AM05 predicts that Hf2TiRu3Fe3Ge3 (Imm2) (remark: doubtful: it includes the strain energy of another functional's geometry) has a TiRuFeGe–HfRuFeGe mixing energy (F-43m endmembers as reference) of 5.523 meV per atom.